ordered AgCl$_{0.5}$Br$_{0.5}$ [R$\bar{3}$m], neutral bromine vacancy ($\mathrm{V_{Br}}$), in-plane biaxial strain of -1.5%, (0001) orientation (pseudocubic {111}), 28-atom simulation cell, elemental phases as reference | GGA-PBE | formation energy 2.4 eV
6H-ZnS [P63mc], neutral S vacancy (site 1 of 3), 36-atom cell | optB88-vdW | computed widest gap near the Fermi level 2.046 eV | computed gap between filled and empty levels 2.046 eV; vs expt.: undoped ZnS (6H, P63mc): band gap 3.84 eV